DFT results

1. W3Te4 in R-3: r2SCAN+rVV10 W 5d PDOS per atom integrated over occupied states 5.1, centre of gravity of the occupied W 5d states with respect to the Fermi energy -2.47 eV, Te 5s PDOS per atom integrated over occupied states 1.8, centre of gravity of the occupied Te 5s states with respect to the Fermi energy -11.39 eV, Te 5p PDOS per atom integrated over occupied states 4.2, centre of gravity of the occupied Te 5p states with respect to the Fermi energy -3.06 eV
2. V4AlC2 in #63: r2SCAN V 3d PDOS per atom integrated over occupied states 3.9, centre of gravity of the occupied V 3d states with respect to the Fermi energy -2.49 eV, Al 3p PDOS per atom integrated over occupied states 2.4, centre of gravity of the occupied Al 3p states with respect to the Fermi energy -3.03 eV, C 2p PDOS per atom integrated over occupied states 3.3, centre of gravity of the occupied C 2p states with respect to the Fermi energy -4.39 eV
3. LaRh6Si3Sb in #187: r2SCAN La 5d PDOS per atom integrated over occupied states 2.2, centre of gravity of the occupied La 5d states with respect to the Fermi energy -3.10 eV, La 4f PDOS per atom integrated over occupied states 0.2, centre of gravity of the occupied La 4f states with respect to the Fermi energy -2.11 eV, Rh 4d PDOS per atom integrated over occupied states 8.4, centre of gravity of the occupied Rh 4d states with respect to the Fermi energy -2.93 eV
4. C16H18Cl2N2O10Pd in #2: r2SCAN+rVV10 C 2p PDOS per atom integrated over occupied states 2.5, carbon 2p band centre (filled states only, valence band top at zero) -5.52 eV, O 2p PDOS per atom integrated over occupied states 4.7, oxygen 2p band centre (filled states only, valence band top at zero) -4.08 eV, Cl 3p PDOS per atom integrated over occupied states 5.5, chlorine 3p band centre (filled states only, valence band top at zero) -1.93 eV